Simulation summary

We ran HSE06 on an O vacancy with added H and F near the interface of monoclinic HfO2(001) on amorphous SiO2 (0.2 Å into the monoclinic HfO2 from interface 1) (remark: one site in one model; the defect moves or rebonds away from this site; includes a wider rearrangement of the stack; not checked against measurements) and found that its binding energy (positive if bound) relative to a free H atom and a free F atom (charge +2 before and after) is 6.00 eV, its binding energy (positive if bound) relative to a free H atom and a free F atom (Fermi level at the VBM of monoclinic HfO2) is 6.00 eV and its binding energy (positive if bound) relative to a free H atom and a free F atom (Fermi level at mid-gap of monoclinic HfO2) is 6.00 eV.
We ran HISS on V_O with H and F added, near the amorphous Al2O3/amorphous InGaZnO4 interface (5.1 Å into the amorphous Al2O3 from interface 1) (remark: one site in one model; not checked against measurements) and found that its binding energy (positive if bound) relative to a free H atom and a free F atom (charge +1 before and after) is 6.87 eV and its binding energy (positive if bound) relative to a free H atom and a free F atom (charge 0 before and after) is 8.99 eV.
When an O vacancy with added H and F near the interface of orthorhombic Hf0.5Zr0.5O2(100) on amorphous SiO2 (0.7 Å into the orthorhombic Hf0.5Zr0.5O2 from interface 1) is calculated with HISS (remark: one site in one model; not checked against measurements), the binding energy (positive if bound) relative to a free H atom and a free F atom (charge +1 before and after) is 7.42 eV and the binding energy (positive if bound) relative to a free H atom and a free F atom (Fermi level at the CBM of orthorhombic Hf0.5Zr0.5O2) is 10.09 eV.
When an O vacancy with added H and F near the interface of amorphous HfO2 on amorphous InGaZnO4 (0.0 Å into the amorphous HfO2 from interface 1) is calculated with HISS (remark: one site in one model; includes a wider rearrangement of the stack; not checked against measurements), the binding energy (positive if bound) relative to a free H atom and a free F atom (charge 0 before and after) is 6.30 eV.
When an O vacancy with added H and F near the interface of SiO2 on Si(001) (model 2) (0.8 Å into the Si from interface 1) is calculated with r2SCAN (remark: one site in one model; not checked against measurements), the binding energy (positive if bound) relative to a free H atom and a free F atom (charge 0 before and after) is 6.99 eV, the binding energy (positive if bound) relative to a free H atom and a free F atom (Fermi level at the VBM of Si) is 6.99 eV, the binding energy (positive if bound) relative to a free H atom and a free F atom (Fermi level at mid-gap of Si) is 6.99 eV and the binding energy (positive if bound) relative to a free H atom and a free F atom (Fermi level at the CBM of Si) is 6.99 eV.